First-principles data

Ag₇Al (space group Fm3̄m, no. 225), Vac_{Al}⁰, Al-rich environment, 32 atoms per supercell by r²SCAN (remark: doubtful) -> formation energy 1.2 eV
Ca₃Sn (space group P6₃/mmc, no. 194), Snᵢ⁰, Sn-rich environment, 24 atoms per supercell by PET-OMat-S (machine-learned potential) -> formation energy -0.4 eV
ZrNbCN (space group P3m1), neutral Nb vacancy, 36-atom cell, from the pure elements by PET-MAD-S 1.6 (machine-learned potential) -> formation energy 5.5 eV
α-UH₂O₄, Vac_{U}⁰, 56-atom supercell, elemental reference states by r2SCAN-L (remark: doubtful: it includes the strain energy of another functional's geometry) -> formation energy 15.8 eV
MgTa2N4 (space group Cmcm), neutral Ta vacancy, 42-atom cell, from the pure elements by GGA-PBEsol (remark: doubtful) -> formation energy 11.7 eV
BaMnCO₃F₂ (space group P6₃/m, no. 176), Vac_{Mn}⁰, 48-atom supercell, elemental reference states by HSE (remark: doubtful: it includes the strain energy of another functional's geometry) -> formation energy 4.7 eV
MgInAl (space group I4mm, no. 107), Mg_{Al}⁰, 27-atom supercell, elemental reference states by SevenNet-l3i5 (machine-learned potential) -> formation energy -0.2 eV
SrMg₆In₆ (space group C2/m, no. 12), Vac_{Mg}⁰ (site 2 of 2), 26-atom supercell, elemental reference states by GGA-PBEsol -> formation energy 0.7 eV